Computed values

r2SCAN on HSE06 geometries run on monoclinic hafnium(IV) oxide, molybdenum interstitial, charge +2, spin 1, about Ci symmetry, nucleus: Mo with 6 O at 2.05 to 2.37 Å and 2 Hf at 2.56 Å, part of the defect and with the most spin (remark: not checked against measurements; the ground state is unsure) finished: eQV_zz/h for ⁹⁵Mo = -12.3 MHz